Task: estimate the DFT-r2SCAN result for a sulfur dopant on an oxygen site adjacent to a sulfur dopant on an oxygen site in wurtzite zinc(II) oxide in P6_3mc (ground-state structure at each charge state q) (remark: the pair may not be bound; not checked against measurements).
Answer: P_min (q = 0), lowest principal value of the elastic dipole tensor Pij (P > 0 for expansion) 21.7 eV, intermediate principal elastic dipole component, charge 0 (sign convention: positive = expansive) 22.0 eV and largest principal value of the elastic dipole tensor in charge state 0 (positive for lattice expansion) 22.9 eV

Task: estimate the DFT (LDA) result for Y+Mo co-substituted HfO2 with the tetragonal P42/nmc structure (cation-site fractions: 12.5% Y, 6.25% Mo) (relaxed lattice parameters and positions (zero stress), one Hf26Y4Mo2O64 SQS, no configurational averaging) (remark: not checked against measurements; the tetragonal cell is distorted, and is tetragonal only on average).
Answer: average ion-clamped dielectric constant ε∞ 5.30

Q: What does DFT-HSE06 give for a selenium dopant on a nitrogen site in beta-silicon nitride (charge -2, spin 1/2, on the N site with 3 Si at a mean 1.74 Å, about C1 symmetry, nucleus: Si with 3 N at 1.79 to 1.86 Å, 1 Se at 2.36 Å and 1 Si at 2.45 Å, 2.99 Å from the atom with the most spin) (remark: this charge is never the stable one; the isotropic part lacks core polarization)?
A: The eigenvalue of A(²⁹Si) closest to zero is -114 MHz, the median-magnitude eigenvalue of A(²⁹Si) is -118 MHz and the largest-magnitude principal value of the ²⁹Si hyperfine tensor is -146 MHz.

Task: estimate the DFT-PBEsol result for the band of the C-C stretch of CH3 bonded to C (mixed with the rock of CH3 bonded to C; skeletal bend at C bonded to three C and O; the higher in wavenumber of 2 such; 2 modes per cell) at the reacting site after the step O-HfCl3* + tBuOH → O-HfCl2(OtBu)* + HCl (earlier: HfCl4 binds at O-H and loses Cl as HCl) on α-cristobalite SiO2(101) surface with 4.9 single silanol groups per nm² (1.6 nm² surface cell) (remark: the product may have lower forms).
Answer: average bond length for the stretching mode 1.521 Å